We ran harmonic transition-state theory on optB88-vdW//rev-vdW-DF2 on IrCl(CO)3* dissociation to Ir(CO)3* + Cl* on Si/Ir(111) with 7.8 Si atoms/nm² (1.03 nm² surface supercell) (remark: the same calculation in rev-vdW-DF2 missed its lab check on clean surfaces' barriers; the surface itself rearranges; may be too fast, as any rise to the separated fragments isn't counted) and found that its common logarithm of the reaction probability per molecule striking the surface from the gas at 300 °C is 0.0.
We ran LAK on r²SCAN geometries on an O atom (neighbours Ga at 1.91 Å (which has 6 O), Ga at 1.98 Å (5 O), In at 2.05 Å (5 O), In at 2.55 Å (6 O); 2.38 Å from the defect) at an O vacancy holding one H (charge -1; as H on metal; the missing O was bonded to 2 In and 1 Ga; nearest metals Ga at 1.9 Å, In at 2.1 Å, In at 2.3 Å, In at 3.2 Å and Ga at 3.3 Å) in amorphous ternary oxide containing indium and gallium in a mole ratio of 2 to 1 (remark: such values missed their lab check; a learned potential made the glass; metals trap two of the electrons, and in HSE06 such forms are almost never as stable as charge +1) and found that its ¹⁷O NMR quadrupolar coupling parameter C_Q is 4.08 MHz and its quadrupolar asymmetry parameter ηQ is 0.37.
We ran LAK on r²SCAN geometries on BAs (F-43m) with Sn on 1.56% of the B sites (5.7×10²⁰ cm⁻³) (periodic array of neutral dopants, at the undoped r2SCAN lattice, no spin-orbit coupling) (remark: not checked against measurements) and found that its electron Fermi energy (EF − Ec) from the unperturbed host band structure at the same carrier concentration is 0.193 eV and its electronic density of states at EF from the undoped band structure, rigidly filled with the same number of conduction electrons is 4.7e+21 per eV per cm³.
We ran r²SCAN+rVV10 on a single Si adatom on bare MgO(100) and found that its adatom–O bond length (shortest) at the lowest-barrier diffusion transition state is 2.13 Å, its adatom z coordinate at the saddle point of the easiest hop, with the clean surface's topmost atom at z = 0 is 1.71 Å, its Bader charge at the saddle point for the most favorable hop is -0.09 e and its abs(ms) of the adatom from Hirshfeld partitioning, saddle point of the lowest-barrier hop is 0.00 μB.
When an N atom (bonded to 2 C and Hf, and to La of the surface; one of 3 alike) of intact adsorbed Hf(NMe2)4 on pristine (0001) facet of hexagonal-phase La2O3 (adsorbate coverage of 0.83 per nm²) is calculated with r²SCAN ΔSCF on r²SCAN+rVV10 geometries (remark: not checked against measurements), the initial-state component of the N 1s XPS chemical shift with respect to N bonded to 2 C and Hf in gaseous tetrakis(dimethylamido)hafnium is 0.46 eV.
When the interstitial-interstitial B–O complex in Mo in #229 (supercell of 108 sites, pair distance 3.54 Å, 1 shared host neighbour, B with 6 and O with 5 neighbouring Mo) is calculated with PBEsol on rescaled r²SCAN geometries (remark: not checked against measurements; the interaction reaches far, so further shells and periodic images may matter), the binding energy (positive for attraction) is 0.484 eV.
When the reaction H2* + Cl* → HCl* + H* on Al/Rh-terminated RhAl(110) precovered with 6.9 Cl per nm² (1.01 nm² cell) is calculated with r²SCAN+rVV10//rev-vdW-DF2 (remark: not checked against measurements; an adsorbed state may be short-lived), the reaction energy E_rxn, non-interacting separate adsorbates is 0.32 eV.
When Hf0.75Zr0.25O2, tetragonal, S.G. P42/nmc, 3.12% of cation sites occupied by Ti (fully relaxed Hf23Zr8TiO64 supercell, one special quasi-random structure) is calculated with r²SCAN+rVV10, the density ρ is 9.272 g/cm3 and the effective polar optical phonon frequency is 164 cm^-1.
We ran harmonic transition-state theory on r²SCAN+rVV10//rev-vdW-DF2 on O transfer to the surface (WOF* → WF* + O*) on the Si-terminated (112) slab of tetragonal WSi2 with a preadsorbed F layer of 9.6 atoms nm⁻² (1.24 nm² surface supercell) (remark: the same calculation in rev-vdW-DF2 missed its lab check on clean surfaces' barriers; the surface itself rearranges; the barrier may be too high, as the path starts above the reactants' lowest state; may include a further rebuilding of the surface) and found that its log10 of the site-normalized backward rate constant in s⁻¹ at unit coverages, 300 °C is -2.5.
We ran r²SCAN+rVV10 on the band of the umbrella of CH3 bonded to C (one mode per cell) at the reacting site after the step O-SiMe3* + ZnEt2 → O-ZnEt* + SiMe3Et (earlier: SiMe3(NMe2) binds at O-H and loses NMe2 as HNMe2) on low-cristobalite SiO2(101) (single-silanol coverage: 4.9 nm⁻²) (1.6 nm² supercell) (remark: not checked against measurements; the product may have lower forms) and found that its per-cell infrared absorption intensity for light polarized normal to the surface is 0.4 km/mol.
When the recoil ejection of H from the surface of F/H-terminated AlN(10-10) surface, with one F atop every topmost Al and one H atop every topmost N (PKA: H with 1 H–N bond to the surface, depth from topmost atom: 0.64 Å, E_PKA = 5.507 eV, direction: outward normal, cell: 0.93 nm², temperature: 0 K, one trajectory) is calculated with r²SCAN molecular dynamics, the magnetization integrated over the atomic spheres of the H at 1.79 fs is 0.00 μB, the magnetization integrated over the atomic spheres of the H at 4.32 fs is 0.23 μB, the magnetization integrated over the atomic spheres of the H at 8.34 fs is 0.32 μB, the magnetization integrated over the atomic spheres of the H at 14.13 fs is 0.36 μB and the magnetization integrated over the atomic spheres of the H at 21.44 fs is 0.37 μB.
We ran r2SCAN on a hydrogen interstitial defect adjacent to carbon-site oxygen in 4H-SiC in #186 (at the k site of the C sublattice, magnetization 1 μB (charge state 0) and 0 μB (charge state -1), metastable geometry in charge state 0) (remark: one charge would lose its carrier to a band; this method missed its lab check) and found that its charge-state transition level (0/-) referenced to the VBM is 2.61 eV and its charge-state transition level (0/-) under the CBM is 0.00 eV.